Computed values

When Ta(CH3O)3(NH)* → Ta(CH3O)3* + NH* on TaN(10-11) (ε phase, N-term.) is calculated with harmonic transition-state theory on optB88-vdW//rev-vdW-DF2 (remark: the same calculation in rev-vdW-DF2 missed its lab check on barriers; the saddle has no imaginary mode on a rigid slab), the log₁₀ of the forward rate constant k_f (s⁻¹) at 200 °C is 8.0, the log₁₀ of the forward rate constant k_f (s⁻¹) at 300 °C is 9.0, the log₁₀ of the forward rate constant k_f (s⁻¹) at 400 °C is 9.6 and the log10(k_rev/s⁻¹) at 300 °C, per site at unit coverages is 7.0.

When splitting of Mo(CH2CHCHCH2)2* into co-products Mo(CH2CHCHCH2)* and CH2CHCHCH2* on the (110) face of molybdenum is calculated with harmonic transition-state theory on rev-vdW-DF2 (remark: this method missed its lab check on barriers; the barrier may be too low, as DFT didn't follow the whole path; the barrier may be far too high, as the path may not begin at the reactant's lowest pose), the log₁₀ of the forward rate constant k_f (s⁻¹) at 200 °C is 1.0, the log₁₀ of the forward rate constant k_f (s⁻¹) at 300 °C is 3.1, the log₁₀ of the forward rate constant k_f (s⁻¹) at 400 °C is 4.6 and the log10(k_rev/s⁻¹) at 300 °C, per site at unit coverages is 2.1.

We ran harmonic transition-state theory on optB88-vdW//rev-vdW-DF2 on the reaction Ru(EtCp)(dmpd)* + O* → Ru(CH3C(CH)CHC(CH2)CH3)(EtCp)* + OH* on Ru(0001) (dmpd: 2,4-dimethylpentadienyl) (remark: the same calculation in rev-vdW-DF2 missed its lab check on barriers; an adsorbed state has a lower form, perhaps behind a barrier) and found that its log10(k_f/s⁻¹) at 200 °C, per site at unit coverages is 2.4, its log10(k_f/s⁻¹) at 300 °C, per site at unit coverages is 4.3 and its log10(k_f/s⁻¹) at 400 °C, per site at unit coverages is 5.6.

We ran harmonic transition-state theory on RPBE//rev-vdW-DF2 on CH3NHCHCH2* → CH3NHCHCH* + H* on Co/Si-terminated CoSi(100) and found that its log₁₀ of the forward rate constant k_f (s⁻¹) at 200 °C is 7.0, its log₁₀ of the forward rate constant k_f (s⁻¹) at 300 °C is 8.3, its log₁₀ of the forward rate constant k_f (s⁻¹) at 400 °C is 9.2, its log10(k_rev/s⁻¹) at 300 °C, per site at unit coverages is 9.3 and its log10 of the reactive sticking coefficient at 300 °C is -4.7.

When the reaction CHCO* → CHC* + O* on W(110) is calculated with harmonic transition-state theory on optB88-vdW//rev-vdW-DF2 (remark: the same calculation in rev-vdW-DF2 missed its lab check on barriers), the log₁₀ of the forward rate constant k_f (s⁻¹) at 200 °C is 5.2, the log₁₀ of the forward rate constant k_f (s⁻¹) at 300 °C is 6.6, the log₁₀ of the forward rate constant k_f (s⁻¹) at 400 °C is 7.5 and the log10(k_rev/s⁻¹) at 300 °C, per site at unit coverages is -11.4.

We ran harmonic transition-state theory on r2SCAN+rVV10//rev-vdW-DF2 on the reaction Mo(N(CH3)2)4* → Mo(CH3NCH2)(N(CH3)2)3* + H* on Si-terminated tetragonal MoSi2(112) (remark: the same calculation in rev-vdW-DF2 missed its lab check on barriers) and found that its log₁₀ of the forward rate constant k_f (s⁻¹) at 200 °C is 1.3, its log₁₀ of the forward rate constant k_f (s⁻¹) at 300 °C is 3.4, its log₁₀ of the forward rate constant k_f (s⁻¹) at 400 °C is 4.8, its log10(k_rev/s⁻¹) at 300 °C, per site at unit coverages is -10.3 and its log10 of the reactive sticking coefficient at 300 °C is -0.6.

We ran harmonic transition-state theory on rev-vdW-DF2 on the reaction Ir(Me-amd)(CO)* → Ir(Me-amd)* + CO* on Al/Ir-terminated IrAl(110) (Me-amd: N,N'-dimethylacetamidinate) (remark: this method missed its lab check on barriers) and found that its log₁₀ of the forward rate constant k_f (s⁻¹) at 200 °C is 1.1, its log₁₀ of the forward rate constant k_f (s⁻¹) at 300 °C is 3.2, its log₁₀ of the forward rate constant k_f (s⁻¹) at 400 °C is 4.6 and its log10(k_rev/s⁻¹) at 300 °C, per site at unit coverages is 4.8.

When the dissociation of adsorbed PF into adsorbed F and P on Si-terminated Mo3Si(110) is calculated with harmonic transition-state theory on optB88-vdW//rev-vdW-DF2 (remark: the same calculation in rev-vdW-DF2 missed its lab check on barriers), the log₁₀ of the forward rate constant k_f (s⁻¹) at 200 °C is 12.7, the log₁₀ of the forward rate constant k_f (s⁻¹) at 300 °C is 12.7, the log₁₀ of the forward rate constant k_f (s⁻¹) at 400 °C is 12.7 and the log10(k_rev/s⁻¹) at 300 °C, per site at unit coverages is 1.1.

When the reaction Ti(N(CH3)2)3(Cp)* + H* → Ti(N(CH3)2)2(Cp)* + HN(CH3)2* on Si-terminated C49-TiSi2(021) (axes a < c < b) is calculated with harmonic transition-state theory on r2SCAN+rVV10//rev-vdW-DF2 (remark: the same calculation in rev-vdW-DF2 missed its lab check on barriers; the saddle is only one stage's, and another may be higher; DFT didn't follow the whole path), the log10(k_f/s⁻¹) at 200 °C, per site at unit coverages is -1.4, the log10(k_f/s⁻¹) at 300 °C, per site at unit coverages is 1.0, the log10(k_f/s⁻¹) at 400 °C, per site at unit coverages is 2.8 and the log10(k_rev/s⁻¹) at 300 °C, per site at unit coverages is -6.9.

We ran harmonic transition-state theory on optB88-vdW//rev-vdW-DF2 on the reaction RhCl2* + H* → RhCl* + HCl* on Rh(111) (remark: the same calculation in rev-vdW-DF2 missed its lab check on barriers; only an estimate, as no saddle converged) and found that its log10(k_f/s⁻¹) at 200 °C, per site at unit coverages is -3.4, its log10(k_f/s⁻¹) at 300 °C, per site at unit coverages is -0.3, its log10(k_f/s⁻¹) at 400 °C, per site at unit coverages is 1.9 and its log10(k_rev/s⁻¹) at 300 °C, per site at unit coverages is 12.1.

When SiHCl_ad → SiH_ad + Cl_ad on IrSi (011) (Si-terminated, axes b < a < c) is calculated with harmonic transition-state theory on RPBE//rev-vdW-DF2 (remark: no saddle, as the path falls straight to the products), the log₁₀ of the forward rate constant k_f (s⁻¹) at 200 °C is 9.4, the log₁₀ of the forward rate constant k_f (s⁻¹) at 300 °C is 10.0, the log₁₀ of the forward rate constant k_f (s⁻¹) at 400 °C is 10.3 and the log10(k_rev/s⁻¹) at 300 °C, per site at unit coverages is 8.5.

We ran harmonic transition-state theory on r2SCAN+rVV10//rev-vdW-DF2 on SiBrI* → SiBr* + I* on the Si-terminated TaSi2(10-12) surface (remark: the same calculation in rev-vdW-DF2 missed its lab check on barriers) and found that its log₁₀ of the forward rate constant k_f (s⁻¹) at 200 °C is 12.3, its log₁₀ of the forward rate constant k_f (s⁻¹) at 300 °C is 12.4 and its log₁₀ of the forward rate constant k_f (s⁻¹) at 400 °C is 12.4.

We ran harmonic transition-state theory on RPBE//rev-vdW-DF2 on the reaction AlCpCl* → AlCl* + (Cp)* on Al-terminated γ-TiAl(110) (remark: the saddle has no imaginary mode on a rigid slab) and found that its log₁₀ of the forward rate constant k_f (s⁻¹) at 200 °C is 8.3, its log₁₀ of the forward rate constant k_f (s⁻¹) at 300 °C is 9.1, its log₁₀ of the forward rate constant k_f (s⁻¹) at 400 °C is 9.6 and its log10(k_rev/s⁻¹) at 300 °C, per site at unit coverages is 9.6.

When AlH3F* → AlH2F* + H* on the Al-terminated RuAl(100) surface is calculated with harmonic transition-state theory on r2SCAN+rVV10//rev-vdW-DF2 (remark: the same calculation in rev-vdW-DF2 missed its lab check on barriers), the log₁₀ of the forward rate constant k_f (s⁻¹) at 200 °C is 2.0, the log₁₀ of the forward rate constant k_f (s⁻¹) at 300 °C is 4.1, the log₁₀ of the forward rate constant k_f (s⁻¹) at 400 °C is 5.5 and the log10(k_rev/s⁻¹) at 300 °C, per site at unit coverages is 10.0.

When the reaction AlH(EtCp)* → Al(EtCp)* + H* on Al/Co-terminated CoAl(110) is calculated with harmonic transition-state theory on optB88-vdW//rev-vdW-DF2 (remark: the same calculation in rev-vdW-DF2 missed its lab check on barriers), the log₁₀ of the forward rate constant k_f (s⁻¹) at 200 °C is 12.8, the log₁₀ of the forward rate constant k_f (s⁻¹) at 300 °C is 12.8, the log₁₀ of the forward rate constant k_f (s⁻¹) at 400 °C is 12.9 and the log10(k_rev/s⁻¹) at 300 °C, per site at unit coverages is 4.8.

We ran harmonic transition-state theory on optB88-vdW//rev-vdW-DF2 on the reaction Al(Me-amd)(C2H5)2* → Al(C2H5)2* + Me-amd* on Al-terminated θ-CuAl2(001) (Me-amd: N,N'-dimethylacetamidinate) (remark: the same calculation in rev-vdW-DF2 missed its lab check on barriers; a lower path, on which other bonds change too, may exist; DFT didn't follow the whole path) and found that its log₁₀ of the forward rate constant k_f (s⁻¹) at 200 °C is -1.3, its log₁₀ of the forward rate constant k_f (s⁻¹) at 300 °C is 1.4, its log₁₀ of the forward rate constant k_f (s⁻¹) at 400 °C is 3.3, its log10(k_rev/s⁻¹) at 300 °C, per site at unit coverages is 3.0 and its log10 of the reactive sticking coefficient at 300 °C is -3.8.

We ran harmonic transition-state theory on RPBE//rev-vdW-DF2 on the reaction NiCp2* → Ni(Cp)* + (Cp)* on Ni-terminated δ-Ni2Si(100) (axes b < a < c) precovered with 6.4 CH3 per nm² (1.57 nm² cell) (remark: a lower path may have been missed; DFT didn't follow the whole path; may be too fast, as any rise to the separated fragments isn't counted; the reactant is unbound in this method, so this means little) and found that its log₁₀ of the forward rate constant k_f (s⁻¹) at 200 °C is -7.6, its log₁₀ of the forward rate constant k_f (s⁻¹) at 300 °C is -4.0 and its log₁₀ of the forward rate constant k_f (s⁻¹) at 400 °C is -1.5.

When RhH(PF3)* → Rh(PF3)* + H* on Al/Rh-terminated RhAl(110) is calculated with harmonic transition-state theory on r2SCAN+rVV10//rev-vdW-DF2 (remark: the same calculation in rev-vdW-DF2 missed its lab check on barriers), the log₁₀ of the forward rate constant k_f (s⁻¹) at 200 °C is 10.6, the log₁₀ of the forward rate constant k_f (s⁻¹) at 300 °C is 11.0, the log₁₀ of the forward rate constant k_f (s⁻¹) at 400 °C is 11.4 and the log10(k_rev/s⁻¹) at 300 °C, per site at unit coverages is 12.9.

We ran harmonic transition-state theory on optB88-vdW//rev-vdW-DF2 on the reaction Ni(dmap)* → Ni* + dmap* on Ni/Si-terminated NiSi(111) (dmap: 1-dimethylamino-2-propoxide) (remark: the same calculation in rev-vdW-DF2 missed its lab check on barriers) and found that its log₁₀ of the forward rate constant k_f (s⁻¹) at 200 °C is 1.9, its log₁₀ of the forward rate constant k_f (s⁻¹) at 300 °C is 3.9, its log₁₀ of the forward rate constant k_f (s⁻¹) at 400 °C is 5.3 and its log10(k_rev/s⁻¹) at 300 °C, per site at unit coverages is 6.9.